Compound  Symmetry  Method  Electric field gradient (EFG) Vzz at antimony nuclei [×10²¹ V/m²]  Quadrupole asymmetry parameter for antimony  Magnitude of the Sb quadrupole coupling constant [MHz]  Highest ν_NQR(Sb) [MHz]
V12AlSn2Sb  Pmmm, orthorhombic  r2SCAN  2.39  0.28  31.4  9.27